Computed values

According to r2SCAN+U, TbCrO4 (I4122) (remark: 4f levels left out) has an energy above hull of 0.0 meV/atom, a density of 5.73 g/cm³ and a net moment without 4f moments of 1 μB per formula unit.
At the r2SCAN level, Ba2Ir4In13 (Cmc2_1, #36) shows a mean interband ε2 from 800 to 2500 nm of 32.
According to r2SCAN+rVV10, Ti3Se2 (I4/mmm) has an interband ε2 (0.5 eV) of 12, an interband ε2 (0.75 eV) of 17, an interband ε2 (1 eV) of 17, an interband ε2 (1.25 eV) of 18, an interband ε2 (1.5 eV) of 11 and an interband ε2 (2 eV) of 13.
According to r2SCAN+SOC, Na3Li2Br3Cl2 (I4/mmm) has a valence spin splitting of 0.00 meV, a valence spin splitting coefficient α of 0.00 eV Å, a conduction spin splitting of 0.00 meV and a conduction spin splitting coefficient α of 0.00 eV Å.
According to r2SCAN, Sr2Pd6Sb3 (P-62m, #189) has a colour CIELAB (L*) of 78, a colour CIELAB (a*) of 1, a colour CIELAB (b*) of -1 and a colour CIELAB (C*) of 1.
According to r2SCAN, SrCu2Ag3 (P6/mmm, #191) has a states at the Fermi level of 0.40 per eV per atom.
At the r2SCAN+rVV10 level, GeSb3Te6 (P21/m) (remark: elastically unstable) shows a density of 6.10 g/cm³.
According to r2SCAN, Cu3ZnW4O16 (P1, #1) has an electron mass (at 11° from the normal to the bc plane) of 9.7 m_e and an electron mass (at 25° from [01−1]) of 27 m_e.